dipotassium pentafluoroaluminate in P4/mmm, (101) surface plane, top layer a half-occupied layer of KF, then 2 F; r2SCAN; Δz of surface K (positive away from the slab center) -0.10 Å; Δz of surface F (positive away from the slab center) -0.03 Å